First-principles data

| crystal | symmetry | functional | remark | highest zone-center phonon frequency [cm⁻¹] |
|---|---|---|---|---|
| BaLu₂O₄ | #62 | r²SCAN | without LO-TO splitting | 581 |
| CsCl-type MgRh | Pm-3m | r²SCAN | without LO-TO splitting | 283 |
| Na₄O₅U | #87 | r²SCAN | without LO-TO splitting | 676 |
| AgLaSeSrTe₂ | #63 | r2SCAN+rVV10 | without LO-TO splitting | 155 |
| AgO₈Ru₂Sr | #12 | r²SCAN | has imaginary modes; without LO-TO splitting | 855 |
| Ba₄Bi₃InO₁₂ | #229 | r²SCAN | has imaginary modes; without LO-TO splitting | 640 |
| Ga₂O₈SbTa | #65 | r²SCAN | without LO-TO splitting | 838 |
| HfRu₂Si | #225 | r²SCAN | without LO-TO splitting | 248 |
| K₂CaZr(C₂O₄)₄·8H₂O | #82 | r2SCAN+rVV10 | without LO-TO splitting | 3643 |
| NaGdCl4 | P-1 | r2SCAN+rVV10 | without LO-TO splitting | 275 |
| Mg₃MoN₄ | #31 | r²SCAN | without LO-TO splitting | 882 |
| Ba₂S₆ScTa | #14 | r²SCAN | without LO-TO splitting | 433 |
| SrInF5 | C2/c | r²SCAN | without LO-TO splitting | 485 |
| CsLiO₄Se | #159 | r²SCAN | without LO-TO splitting | 924 |
| O₉P₂Sr₂Ti | #9 | r²SCAN | without LO-TO splitting | 1138 |
| GaZr2(PO4)3 | R-3c | r²SCAN | has imaginary modes; without LO-TO splitting | 1213 |